rev-vdW-DF2 run on the reaction Al(N(CH3)2)3* → Al(N(CH3)2)2* + N(CH3)2* on Al/Ni-terminated NiAl(110) precovered with 3.7 PF3 per nm², 1.64 nm² cell finished: length of the breaking Al-N bond in the transition state = 3.50 Å, ν‡ (magnitude of the imaginary frequency, fixed slab) = 26 cm-1, q_Bader(ads) at the TS = -0.12 e, ZPE correction to the forward barrier = -0.05 eV
rev-vdW-DF2 run on the reaction Al(CH3CH(CH2)CH3)2(Me-amd)* → Al(CH3CH(CH2)CH3)2* + Me-amd* on Al/Ru-terminated RuAl(110), Me-amd: N,N'-dimethylacetamidinate finished: length of the breaking Al-N bond in the transition state = 2.58 Å, ν‡ (magnitude of the imaginary frequency, fixed slab) = 160 cm-1, q_Bader(ads) at the TS = -0.05 e, ZPE correction to the forward barrier = -0.02 eV
rev-vdW-DF2 run on the reaction Al(N(CH3)2)* → Al* + N(CH3)2* on Al-terminated D023-ZrAl3(110) (remark: the barrier may be too low, as DFT didn't follow the whole path) finished: length of the breaking Al-N bond in the transition state = 3.12 Å, ν‡ (magnitude of the imaginary frequency, fixed slab) = 73 cm-1, q_Bader(ads) at the TS = -0.68 e, ZPE correction to the forward barrier = -0.06 eV
rev-vdW-DF2 run on N(CH3)3 release from AlH3(N(CH3)3)* on Ru(0001) precovered with 5.9 Cl per nm², leaving AlH3* and N(CH3)3*, cell cross-section 1.02 nm^2 (remark: the barrier may be too high, as the path starts above the reactants' lowest state) finished: length of the breaking Al-N bond in the transition state = 2.99 Å, ν‡ (magnitude of the imaginary frequency, fixed slab) = 48 cm-1, q_Bader(ads) at the TS = 0.64 e, ZPE correction to the forward barrier = -0.05 eV
rev-vdW-DF2 run on reaction Al(N(CH3)2)2Cl* → Al(N(CH3)2)Cl* + N(CH3)2* on Al/Cu-terminated θ-CuAl2(101) finished: length of the breaking Al-N bond in the transition state = 2.96 Å, ν‡ (magnitude of the imaginary frequency, fixed slab) = 93 cm-1, q_Bader(ads) at the TS = -0.79 e, ZPE correction to the forward barrier = -0.06 eV
rev-vdW-DF2 run on the reaction Al(N(CH3)2)2(iPr-amd)* → Al(N(CH3)2)(iPr-amd)* + N(CH3)2* on Al-terminated Ni2Al3(10-11), iPr-amd: N,N'-diisopropylacetamidinate finished: length of the breaking Al-N bond in the transition state = 3.06 Å, ν‡ (magnitude of the imaginary frequency, fixed slab) = 112 cm-1, q_Bader(ads) at the TS = -1.16 e, ZPE correction to the forward barrier = -0.05 eV